First-principles data

* Ag₄Pd₂InSb [Immm, no. 71]: r2SCAN meta-GGA (remark: doubtful: the cell and its end members may not have kept one structure) energy of mixing from Ag6InSb and Pd6InSb in the I4/mmm structure -32.98 meV/atom